Simulation summary

formula & space group & method & result \\
\hline
AgNaF$_2$ & R$\bar{3}$m & PBEsol & volumetric mass density 5.277 g/cm³; mean nearest-neighbour distance 2.328 Å; lattice parameter a 3.241 Å; unit-cell edge length c 17.52 Å; average of the 6 shortest interatomic distances from the F site 2.377 Å \\
La$_2$VAlO$_6$ & P4/mmm & PBE & volumetric mass density 6.490 g/cm³; mean nearest-neighbour distance 2.070 Å; lattice parameter a 3.858 Å; unit-cell edge length c 7.765 Å; average of the 6 shortest interatomic distances from the V site 1.955 Å \\
ZnFeC$_2$O$_6$ & R$\bar{3}$ & PBE & volumetric mass density 4.059 g/cm³; mean nearest-neighbour distance 1.466 Å; lattice parameter a 4.720 Å; unit-cell edge length c 15.34 Å; average of the 6 shortest interatomic distances from the Zn site 2.145 Å \\
CsHgSe & Cmcm & r2SCAN & volumetric mass density 5.982 g/cm³; mean nearest-neighbour distance 3.131 Å; lattice parameter a 7.041 Å; b-axis lattice constant 9.308 Å; unit-cell edge length c 6.989 Å; average of the 2 shortest interatomic distances from the Hg site 2.869 Å \\